First-principles data

DD-RSH-CAM run on tetragonal PbTiO3 (space group P4mm), Cr on Ti's site (remark: a further charge may be stable; a charge may not be stable; this method missed its lab check) finished: max. stable charge state q = 1 e
r²SCAN+rVV10 with HSE06 band edges run on 2H-MoSe2 (space group P63/mmc), Ge on Se's site (remark: a further charge may be stable) finished: max. stable charge state q = 0.00 e, minimum stable charge state = -2 e
r²SCAN with HSE06 band edges run on YAl3N4 (space group Cm), carbon in an interstitial position (C_i), an ordered alloy (remark: a lower state may be missing) finished: max. stable charge state q = 4 e, minimum stable charge state = -2 e
HSE06 run on zinc-blende cadmium sulphide (space group F-43m), copper in an interstitial position (Cu_i) (remark: a lower state may be missing; this method missed its lab check) finished: max. stable charge state q = 1 e, minimum stable charge state = 0.00 e
r²SCAN+rVV10 with HSE06 band edges run on hexagonal boron nitride, tungsten in an interstitial position (W_i) (remark: a lower state may be missing; a charge may not be stable) finished: max. stable charge state q = 3 e
DD-RSH-CAM run on HfSiO4 (space group I41/amd), B on Si's site (remark: a charge may not be stable; this method missed its lab check) finished: max. stable charge state q = 3 e
r²SCAN with HSE06 band edges run on ScAl7N8 (space group Cm), tungsten in an interstitial position (W_i), an ordered alloy (remark: a lower state may be missing; a further charge may be stable) finished: max. stable charge state q = 6 e, minimum stable charge state = 0.00 e
HSE06 run on 2H-tungsten disulphide (space group P6_3/mmc), lithium in an interstitial position (Li_i) (remark: a lower state may be missing; this method missed its lab check) finished: max. stable charge state q = 1 e, minimum stable charge state = 0.00 e
HSE06 run on c-boron phosphide, tantalum in an interstitial position (Ta_i) (remark: a lower state may be missing; a charge may not be stable; this method missed its lab check) finished: max. stable charge state q = 2 e
r²SCAN with HSE06 band edges run on anatase titania, substitutional nitrogen impurity at the oxygen site (NO) (remark: a further charge may be stable; this method missed its lab check) finished: max. stable charge state q = 5 e, minimum stable charge state = -1 e
HSE06 run on wurtzite BeO (space group P63mc), Ru on Be's site (remark: a charge may not be stable; a further charge may be stable; the carriers may be the host's own) finished: max. stable charge state q = 3 e
DD-RSH-CAM run on zinc-blende aluminum antimonide, fluorine in an interstitial position (F_i) (remark: a lower state may be missing; this method missed its lab check) finished: max. stable charge state q = 1 e, minimum stable charge state = -1 e
r²SCAN with HSE06 band edges run on GaAl7N8 (space group Cm), substitutional sulfur impurity at the nitrogen site (SN), an ordered alloy, on the 4b site with 4 Al neighbours at a mean 1.89 Å (remark: a lower state may be missing; a further charge may be stable; this method missed its lab check) finished: max. stable charge state q = 1 e, minimum stable charge state = 0.00 e
r²SCAN+rVV10 with HSE06 band edges run on 2H-tungsten diselenide, fluorine in an interstitial position (F_i) (remark: a lower state may be missing) finished: max. stable charge state q = 0.00 e, minimum stable charge state = -1 e
DD-RSH-CAM run on ZrSiO4 (space group I41/amd), Sc on Zr's site (remark: a further charge may be stable; this method missed its lab check) finished: max. stable charge state q = 1 e, minimum stable charge state = -1 e
DD-RSH-CAM run on zinc-blende indium(III) phosphide (space group F-43m), substitutional selenium impurity at the phosphorus site (SeP) (remark: this method missed its lab check) finished: max. stable charge state q = 1 e, minimum stable charge state = 0.00 e
r²SCAN with HSE06 band edges run on periclase (magnesia), substitutional arsenic impurity at the magnesium site (AsMg) finished: max. stable charge state q = 3 e, minimum stable charge state = -3 e
HSE06 run on zinc-blende GeSi (space group F-43m), substitutional iridium impurity at the silicon site (IrSi) finished: max. stable charge state q = 1 e, minimum stable charge state = -1 e
HSE06 run on sinoite (disilicon dinitride oxide), substitutional arsenic impurity at the oxygen site (AsO) (remark: not checked against measurements) finished: max. stable charge state q = 3 e, minimum stable charge state = -1 e
HSE06 run on zinc-blende aluminum arsenide (space group F-43m), substitutional fluorine impurity at the arsenic site (FAs) finished: max. stable charge state q = 2 e, minimum stable charge state = 0.00 e
HSE06 run on monoclinic hafnia, substitutional potassium impurity at the hafnium site (KHf) finished: max. stable charge state q = 1 e, minimum stable charge state = -3 e
HSE06 run on cubic STO, substitutional iron impurity at the strontium site (FeSr) (remark: this method missed its lab check) finished: max. stable charge state q = 2 e, minimum stable charge state = 0.00 e
r²SCAN with HSE06 band edges run on rutile stannic oxide, magnesium in an interstitial position (Mg_i) (remark: a further charge may be stable; a lower state may be missing) finished: max. stable charge state q = 2 e, minimum stable charge state = 0.00 e
DD-RSH-CAM run on hexagonal La2O3 (space group P-3m1), Rh on La's site (remark: the carriers may be the host's own; a charge may not be stable; a further charge may be stable) finished: max. stable charge state q = 6 e
r²SCAN+rVV10 with HSE06 band edges run on As2Se3 (space group C2/m), Ru on As's site, on the 4i site with 6 Se neighbours at a mean 2.68 Å (remark: a further charge may be stable; this method missed its lab check) finished: max. stable charge state q = 1 e
r²SCAN with HSE06 band edges run on beta-silicon nitride, substitutional cadmium impurity at the silicon site (CdSi) (remark: a further charge may be stable) finished: max. stable charge state q = 0.00 e, minimum stable charge state = -2 e
HSE06 run on GeSi3 (space group P-4m2), substitutional rhenium impurity at the germanium site (ReGe), an ordered alloy (remark: this method missed its lab check) finished: max. stable charge state q = 0.00 e, minimum stable charge state = -1 e
r²SCAN with HSE06 band edges run on monoclinic zirconium dioxide, substitutional phosphorus impurity at the oxygen site (PO), on the 4e site with 3 Zr + 1 O neighbours at a mean 2.21 Å (remark: a further charge may be stable; this method missed its lab check) finished: max. stable charge state q = 5 e, minimum stable charge state = -1 e
DD-RSH-CAM run on c-silicon, substitutional manganese impurity (MnSi) (remark: a charge may not be stable; this method missed its lab check) finished: max. stable charge state q = 1 e
DD-RSH-CAM run on calcium fluoride (space group Fm-3m), magnesium in an interstitial position (Mg_i) (remark: a lower state may be missing; the carriers may be the host's own; a further charge may be stable; this method missed its lab check) finished: max. stable charge state q = 2 e
r²SCAN with HSE06 band edges run on zinc-blende gallium(III) phosphide, aluminum in an interstitial position (Al_i) (remark: a lower state may be missing; a further charge may be stable) finished: max. stable charge state q = 3 e, minimum stable charge state = -1 e
r²SCAN with HSE06 band edges run on cubic Y2O3 (space group Ia-3), Zr on Y's site, on the 8a site with 6 O neighbours at a mean 2.28 Å (remark: a further charge may be stable; this method missed its lab check) finished: max. stable charge state q = 1 e, minimum stable charge state = 0.00 e